Computed values

Q: What does PBE0-D3(BJ) give for the gas-phase reaction AsH2(NEtMe) → AsH + HNEtMe?
A: The modulus of the imaginary harmonic frequency of the transition structure is 1492 cm-1, the TS As-H bond distance (cleaving bond) is 1.638 angstrom, the TS As-N bond distance (cleaving bond) is 2.022 angstrom and the forming N-H bond length in the transition state is 1.404 angstrom.

Task: estimate the PBE0-D3(BJ) result for the gas-phase reaction InH2Cl → InH + HCl.
Answer: modulus of the imaginary harmonic frequency of the transition structure 973 cm-1, TS In-H bond distance (cleaving bond) 1.782 angstrom, TS In-Cl bond distance (cleaving bond) 2.733 angstrom and forming Cl-H bond length in the transition state 1.734 angstrom

Q: What does PBE0-D3(BJ) give for the gas-phase reaction Rh(EtCp)(chd) + H2 → RhH(chd) + EtCpH (chd: 1,3-cyclohexadiene)?
A: The modulus of the imaginary harmonic frequency of the transition structure is 1064 cm-1, the d‡(H···H), breaking bond is 1.226 angstrom, the TS Rh-C bond distance (cleaving bond) is 2.663 angstrom, the forming C-H bond length in the transition state is 1.467 angstrom and the forming Rh-H bond length in the transition state is 1.605 angstrom.

Task: estimate the PBE0-D3(BJ) result for the gas-phase reaction Al(CH3CH(CH2)CH3)2(N(CH3)2) → Al(CH3CH(CH2)CH3)(N(CH3)2)(CH3) + CH3CHCH2.
Answer: ν‡ (magnitude of the imaginary frequency) 461 cm-1, d(C–C) at the saddle point for the bond being cleaved 2.141 angstrom, stretched Al-C bond length in the TS geometry (bond breaking) 2.036 angstrom and Al-C bond length in the transition state (forming bond) 2.13 angstrom

Q: What does PBE0-D3(BJ) give for the gas-phase reaction Ga(Me-amd) + H2O → Ga(OH) + HMe-amd (Me-amd: N,N'-dimethylacetamidinato)?
A: The modulus of the imaginary harmonic frequency of the transition structure is 71 cm-1, the TS O-H bond distance (cleaving bond) is 1.019 angstrom, the TS Ga-N bond distance (cleaving bond) is 2.763 angstrom, the forming N-H bond length in the transition state is 1.634 angstrom and the forming Ga-O bond length in the transition state is 2.305 angstrom.

Task: estimate the PBE0-D3(BJ) result for the gas-phase reaction IrCl(PF3)2 + NH3 → Ir(NH2)(PF3)2 + HCl.
Answer: modulus of the imaginary harmonic frequency of the transition structure 100 cm-1, TS N-H bond distance (cleaving bond) 1.774 angstrom, TS Ir-Cl bond distance (cleaving bond) 3.334 angstrom, forming Cl-H bond length in the transition state 1.338 angstrom and forming Ir-N bond length in the transition state 1.953 angstrom

Task: estimate the PBE0-D3(BJ) result for the gas-phase reaction La(OiPr)3 + H2O → La(OH)(OiPr)2 + iPrOH.
Answer: modulus of the imaginary harmonic frequency of the transition structure 779 cm-1, TS O-H bond distance (cleaving bond) 1.208 angstrom, TS La-O bond distance (cleaving bond) 2.404 angstrom, forming O-H bond length in the transition state 1.215 angstrom and forming La-O bond length in the transition state 2.458 angstrom

Task: estimate the PBE0-D3(BJ) result for the gas-phase reaction CH3CH2OH → C2H4 + H2O.
Answer: ν‡ (magnitude of the imaginary frequency) 1952 cm-1, stretched C-H bond length in the TS geometry (bond breaking) 1.436 angstrom, stretched C-O bond length in the TS geometry (bond breaking) 1.833 angstrom and O-H bond length in the transition state (forming bond) 1.237 angstrom

Q: What does PBE0-D3(BJ) give for the gas-phase reaction Zn(OiPr)2 → Zn(OH)(OiPr) + propene?
A: The modulus of the imaginary harmonic frequency of the transition structure is 1797 cm-1, the TS C-H bond distance (cleaving bond) is 1.432 angstrom, the TS O-C bond distance (cleaving bond) is 1.826 angstrom and the forming O-H bond length in the transition state is 1.210 angstrom.

Q: What does PBE0-D3(BJ) give for the gas-phase reaction AlH2(SiMe3) → AlH + SiHMe3?
A: The modulus of the imaginary harmonic frequency of the transition structure is 415 cm-1, the TS Al-H bond distance (cleaving bond) is 1.758 angstrom, the TS Al-Si bond distance (cleaving bond) is 2.469 angstrom and the forming Si-H bond length in the transition state is 1.861 angstrom.

Q: What does PBE0-D3(BJ) give for the gas-phase reaction SiH3(NEt2) + HF → SiH2F(NEt2) + H2?
A: The modulus of the imaginary harmonic frequency of the transition structure is 1040 cm-1, the TS F-H bond distance (cleaving bond) is 1.199 angstrom, the TS Si-H bond distance (cleaving bond) is 1.711 angstrom, the d‡(H···H), forming bond is 0.971 angstrom and the forming Si-F bond length in the transition state is 2.004 angstrom.

Task: estimate the PBE0-D3(BJ) result for the gas-phase reaction SiMe3(NEt2) → SiMe3(NHEt) + C2H4.
Answer: modulus of the imaginary harmonic frequency of the transition structure 759 cm-1, TS C-H bond distance (cleaving bond) 1.764 angstrom, TS N-C bond distance (cleaving bond) 1.581 angstrom and forming N-H bond length in the transition state 1.122 angstrom

Task: estimate the PBE0-D3(BJ) result for the gas-phase reaction InH2(NHtBu) → InH2(NH2) + Me2C=CH2.
Answer: modulus of the imaginary harmonic frequency of the transition structure 1277 cm-1, TS C-H bond distance (cleaving bond) 1.653 angstrom, TS N-C bond distance (cleaving bond) 1.572 angstrom and forming N-H bond length in the transition state 1.163 angstrom

Q: What does PBE0-D3(BJ) give for the gas-phase reaction BiH2(iBu) → BiH3 + Me2C=CH2?
A: The modulus of the imaginary harmonic frequency of the transition structure is 775 cm-1, the TS C-H bond distance (cleaving bond) is 1.342 angstrom, the TS Bi-C bond distance (cleaving bond) is 2.980 angstrom and the forming Bi-H bond length in the transition state is 2.009 angstrom.

Task: estimate the PBE0-D3(BJ) result for the gas-phase reaction Zn(acac)2 + HF → ZnF(acac) + Hacac (acac: acetylacetonato).
Answer: modulus of the imaginary harmonic frequency of the transition structure 109 cm-1, TS F-H bond distance (cleaving bond) 1.015 angstrom, TS Zn-O bond distance (cleaving bond) 2.551 angstrom, forming O-H bond length in the transition state 1.359 angstrom and forming Zn-F bond length in the transition state 2.094 angstrom

Q: What does PBE0-D3(BJ) give for the gas-phase reaction Hdmap → CH3N(CH3)CH2CHCH2 + H2O (Hdmap: 1-dimethylamino-2-propanol)?
A: The ν‡ (magnitude of the imaginary frequency) is 1868 cm-1, the stretched C-H bond length in the TS geometry (bond breaking) is 1.477 angstrom, the stretched C-O bond length in the TS geometry (bond breaking) is 1.792 angstrom and the O-H bond length in the transition state (forming bond) is 1.203 angstrom.